gaseous CuCl(OH), name: chloro(hydroxo)copper by G0W0@ωB97X-D3(BJ)//ωB97X-D3(BJ) (remark: not checked against measurements) → electron binding energy of occupied level 7, numbered downward from the highest with degenerate levels taken together 12.4 eV, electron binding energy of occupied level 8, numbered downward from the highest with degenerate levels taken together 12.5 eV, electron binding energy of occupied level 9, numbered downward from the highest with degenerate levels taken together 12.7 eV, electron binding energy of occupied level 10, numbered downward from the highest with degenerate levels taken together 12.7 eV, electron binding energy of occupied level 11, numbered downward from the highest with degenerate levels taken together 13.3 eV, electron binding energy of occupied level 12, numbered downward from the highest with degenerate levels taken together 13.5 eV
gaseous RuO2(OH), name: hydroxodioxoruthenium by G0W0@ωB97X-D3(BJ)//ωB97X-D3(BJ) (remark: not checked against measurements) → electron binding energy of occupied level 7, numbered downward from the highest with degenerate levels taken together 13.6 eV, electron binding energy of occupied level 8, numbered downward from the highest with degenerate levels taken together 13.8 eV, electron binding energy of occupied level 9, numbered downward from the highest with degenerate levels taken together 14.9 eV, electron binding energy of occupied level 10, numbered downward from the highest with degenerate levels taken together 15.1 eV, electron binding energy of occupied level 11, numbered downward from the highest with degenerate levels taken together 15.4 eV, electron binding energy of occupied level 12, numbered downward from the highest with degenerate levels taken together 16.0 eV
gaseous HfCl(NH2)2, name: diamidochlorohafnium by G0W0@ωB97X-D3(BJ)//ωB97X-D3(BJ) (remark: not checked against measurements) → electron binding energy of occupied level 7, numbered downward from the highest with degenerate levels taken together 16.4 eV, electron binding energy of occupied level 8, numbered downward from the highest with degenerate levels taken together 24.0 eV, electron binding energy of occupied level 9, numbered downward from the highest with degenerate levels taken together 26.0 eV
gaseous CF3CH=CF2, name: 1,1,3,3,3-pentafluoropropene by G0W0@ωB97X-D3(BJ)//ωB97X-D3(BJ) → electron binding energy of occupied level 7, numbered downward from the highest with degenerate levels taken together 17.1 eV, electron binding energy of occupied level 8, numbered downward from the highest with degenerate levels taken together 18.2 eV, electron binding energy of occupied level 9, numbered downward from the highest with degenerate levels taken together 19.1 eV
gaseous Pd(CO)2, name: dicarbonylpalladium by G0W0@ωB97X-D3(BJ)//ωB97X-D3(BJ) (remark: not checked against measurements) → electron binding energy of occupied level 7, numbered downward from the highest with degenerate levels taken together 35.7 eV
gaseous CF2I2, name: difluorodiiodomethane by G0W0@ωB97X-D3(BJ)//ωB97X-D3(BJ) → electron binding energy of occupied level 7, numbered downward from the highest with degenerate levels taken together 15.8 eV, electron binding energy of occupied level 8, numbered downward from the highest with degenerate levels taken together 16.4 eV, electron binding energy of occupied level 9, numbered downward from the highest with degenerate levels taken together 18.3 eV, electron binding energy of occupied level 10, numbered downward from the highest with degenerate levels taken together 19.8 eV
gaseous SiMe3(NHtBu), name: (tert-butylamino)trimethylsilane by G0W0@ωB97X-D3(BJ)//ωB97X-D3(BJ) → electron binding energy of occupied level 7, numbered downward from the highest with degenerate levels taken together 13.9 eV, electron binding energy of occupied level 8, numbered downward from the highest with degenerate levels taken together 14.3 eV, electron binding energy of occupied level 9, numbered downward from the highest with degenerate levels taken together 14.9 eV, electron binding energy of occupied level 10, numbered downward from the highest with degenerate levels taken together 15.3 eV, electron binding energy of occupied level 11, numbered downward from the highest with degenerate levels taken together 16.0 eV, electron binding energy of occupied level 12, numbered downward from the highest with degenerate levels taken together 16.5 eV
gaseous Sc(SH)3, name: tris(sulfanyl)scandium by G0W0@ωB97X-D3(BJ)//ωB97X-D3(BJ) (remark: not checked against measurements) → electron binding energy of occupied level 7, numbered downward from the highest with degenerate levels taken together 21.9 eV
gaseous Sn(OEt), name: ethoxotin by G0W0@ωB97X-D3(BJ)//ωB97X-D3(BJ) (remark: not checked against measurements) → electron binding energy of occupied level 7, numbered downward from the highest with degenerate levels taken together 13.2 eV, electron binding energy of occupied level 8, numbered downward from the highest with degenerate levels taken together 13.7 eV, electron binding energy of occupied level 9, numbered downward from the highest with degenerate levels taken together 14.2 eV, electron binding energy of occupied level 10, numbered downward from the highest with degenerate levels taken together 15.7 eV, electron binding energy of occupied level 11, numbered downward from the highest with degenerate levels taken together 16.4 eV, electron binding energy of occupied level 12, numbered downward from the highest with degenerate levels taken together 20.1 eV
gaseous C2H3, name: vinyl radical by G0W0@ωB97X-D3(BJ)//ωB97X-D3(BJ) (remark: not checked against measurements) → electron binding energy of occupied level 7, numbered downward from the highest with degenerate levels taken together 16.3 eV, electron binding energy of occupied level 8, numbered downward from the highest with degenerate levels taken together 18.9 eV, electron binding energy of occupied level 9, numbered downward from the highest with degenerate levels taken together 19.6 eV, electron binding energy of occupied level 10, numbered downward from the highest with degenerate levels taken together 24.4 eV, electron binding energy of occupied level 11, numbered downward from the highest with degenerate levels taken together 24.9 eV
gaseous Rh(hfac)(C2H4)2, name: bis(ethylene)(hexafluoroacetylacetonato)rhodium by G0W0@ωB97X-D3(BJ)//ωB97X-D3(BJ) (remark: not checked against measurements) → electron binding energy of occupied level 7, numbered downward from the highest with degenerate levels taken together 11.3 eV, electron binding energy of occupied level 8, numbered downward from the highest with degenerate levels taken together 11.9 eV, electron binding energy of occupied level 9, numbered downward from the highest with degenerate levels taken together 12.4 eV, electron binding energy of occupied level 10, numbered downward from the highest with degenerate levels taken together 12.7 eV, electron binding energy of occupied level 11, numbered downward from the highest with degenerate levels taken together 13.6 eV, electron binding energy of occupied level 12, numbered downward from the highest with degenerate levels taken together 14.0 eV
gaseous BMe2(OiPr), name: isopropoxydimethylborane by G0W0@ωB97X-D3(BJ)//ωB97X-D3(BJ) → electron binding energy of occupied level 7, numbered downward from the highest with degenerate levels taken together 14.4 eV, electron binding energy of occupied level 8, numbered downward from the highest with degenerate levels taken together 14.7 eV, electron binding energy of occupied level 9, numbered downward from the highest with degenerate levels taken together 15.3 eV, electron binding energy of occupied level 10, numbered downward from the highest with degenerate levels taken together 15.8 eV, electron binding energy of occupied level 11, numbered downward from the highest with degenerate levels taken together 17.7 eV, electron binding energy of occupied level 12, numbered downward from the highest with degenerate levels taken together 19.8 eV
gaseous C6F5, name: pentafluorophenyl radical by G0W0@ωB97X-D3(BJ)//ωB97X-D3(BJ) (remark: not checked against measurements) → electron binding energy of occupied level 7, numbered downward from the highest with degenerate levels taken together 15.4 eV, electron binding energy of occupied level 8, numbered downward from the highest with degenerate levels taken together 15.6 eV, electron binding energy of occupied level 9, numbered downward from the highest with degenerate levels taken together 16.3 eV, electron binding energy of occupied level 10, numbered downward from the highest with degenerate levels taken together 16.9 eV, electron binding energy of occupied level 11, numbered downward from the highest with degenerate levels taken together 17.5 eV, electron binding energy of occupied level 12, numbered downward from the highest with degenerate levels taken together 18.2 eV
gaseous Mo(CO)3(PH3), name: tricarbonyl(phosphine)molybdenum by G0W0@ωB97X-D3(BJ)//ωB97X-D3(BJ) (remark: not checked against measurements) → electron binding energy of occupied level 7, numbered downward from the highest with degenerate levels taken together 14.3 eV, electron binding energy of occupied level 8, numbered downward from the highest with degenerate levels taken together 14.6 eV, electron binding energy of occupied level 9, numbered downward from the highest with degenerate levels taken together 14.7 eV, electron binding energy of occupied level 10, numbered downward from the highest with degenerate levels taken together 15.1 eV, electron binding energy of occupied level 11, numbered downward from the highest with degenerate levels taken together 17.6 eV, electron binding energy of occupied level 12, numbered downward from the highest with degenerate levels taken together 18.1 eV
gaseous Y(MeCp), name: (methylcyclopentadienyl)yttrium by G0W0@ωB97X-D3(BJ)//ωB97X-D3(BJ) (remark: not checked against measurements; a ground state's spin is unsure) → electron binding energy of occupied level 7, numbered downward from the highest with degenerate levels taken together 13.7 eV, electron binding energy of occupied level 8, numbered downward from the highest with degenerate levels taken together 14.7 eV, electron binding energy of occupied level 9, numbered downward from the highest with degenerate levels taken together 14.8 eV, electron binding energy of occupied level 10, numbered downward from the highest with degenerate levels taken together 16.9 eV, electron binding energy of occupied level 11, numbered downward from the highest with degenerate levels taken together 17.8 eV, electron binding energy of occupied level 12, numbered downward from the highest with degenerate levels taken together 18.2 eV
gaseous GeF(OH)2, name: fluorodihydroxogermanium by G0W0@ωB97X-D3(BJ)//ωB97X-D3(BJ) (remark: not checked against measurements) → electron binding energy of occupied level 7, numbered downward from the highest with degenerate levels taken together 14.5 eV, electron binding energy of occupied level 8, numbered downward from the highest with degenerate levels taken together 15.0 eV, electron binding energy of occupied level 9, numbered downward from the highest with degenerate levels taken together 15.2 eV, electron binding energy of occupied level 10, numbered downward from the highest with degenerate levels taken together 16.8 eV, electron binding energy of occupied level 11, numbered downward from the highest with degenerate levels taken together 16.9 eV, electron binding energy of occupied level 12, numbered downward from the highest with degenerate levels taken together 17.2 eV
gaseous SiCl2(NMe2)2, name: dichlorobis(dimethylamino)silane by G0W0@ωB97X-D3(BJ)//ωB97X-D3(BJ) → electron binding energy of occupied level 7, numbered downward from the highest with degenerate levels taken together 13.6 eV, electron binding energy of occupied level 8, numbered downward from the highest with degenerate levels taken together 14.1 eV, electron binding energy of occupied level 9, numbered downward from the highest with degenerate levels taken together 15.1 eV, electron binding energy of occupied level 10, numbered downward from the highest with degenerate levels taken together 15.3 eV, electron binding energy of occupied level 11, numbered downward from the highest with degenerate levels taken together 15.8 eV, electron binding energy of occupied level 12, numbered downward from the highest with degenerate levels taken together 16.1 eV
gaseous IrOF, name: fluorooxoiridium by G0W0@ωB97X-D3(BJ)//ωB97X-D3(BJ) (remark: not checked against measurements) → electron binding energy of occupied level 7, numbered downward from the highest with degenerate levels taken together 31.3 eV, electron binding energy of occupied level 8, numbered downward from the highest with degenerate levels taken together 37.4 eV
gaseous CF3SO3H, name: trifluoromethanesulfonic acid by G0W0@ωB97X-D3(BJ)//ωB97X-D3(BJ) → electron binding energy of occupied level 7, numbered downward from the highest with degenerate levels taken together 16.9 eV, electron binding energy of occupied level 8, numbered downward from the highest with degenerate levels taken together 17.3 eV, electron binding energy of occupied level 9, numbered downward from the highest with degenerate levels taken together 17.8 eV, electron binding energy of occupied level 10, numbered downward from the highest with degenerate levels taken together 18.1 eV, electron binding energy of occupied level 11, numbered downward from the highest with degenerate levels taken together 18.9 eV
gaseous Ni(CO)3(OH2), name: aquatricarbonylnickel by G0W0@ωB97X-D3(BJ)//ωB97X-D3(BJ) (remark: not checked against measurements) → electron binding energy of occupied level 7, numbered downward from the highest with degenerate levels taken together 15.7 eV, electron binding energy of occupied level 8, numbered downward from the highest with degenerate levels taken together 16.1 eV, electron binding energy of occupied level 9, numbered downward from the highest with degenerate levels taken together 18.7 eV, electron binding energy of occupied level 10, numbered downward from the highest with degenerate levels taken together 18.9 eV, electron binding energy of occupied level 11, numbered downward from the highest with degenerate levels taken together 19.9 eV, electron binding energy of occupied level 12, numbered downward from the highest with degenerate levels taken together 33.4 eV
gaseous CH2=CMeCOOMe, name: methyl methacrylate by G0W0@ωB97X-D3(BJ)//ωB97X-D3(BJ) → electron binding energy of occupied level 7, numbered downward from the highest with degenerate levels taken together 13.9 eV, electron binding energy of occupied level 8, numbered downward from the highest with degenerate levels taken together 14.9 eV, electron binding energy of occupied level 9, numbered downward from the highest with degenerate levels taken together 15.0 eV, electron binding energy of occupied level 10, numbered downward from the highest with degenerate levels taken together 15.4 eV, electron binding energy of occupied level 11, numbered downward from the highest with degenerate levels taken together 16.4 eV, electron binding energy of occupied level 12, numbered downward from the highest with degenerate levels taken together 16.6 eV